First-principles data

| Crystal | Symmetry | Case | Functional | Result |
|---|---|---|---|---|
| Hf3Ta5Si8 | Pm | - | PBE | volume 16 Å³/atom |
| C3 Si2 Sn1 | #156 | -1% (0001) biaxial strain | PBE | lattice constant a 3.224 Å; lattice constant c 8.344 Å; density 4.663 g/cm³; mean distance to the nearest neighbour 1.830 Å; shortest distance from Si to its first shell of neighbours 1.836 Å; longest distance from Si to its first shell of neighbours 1.975 Å |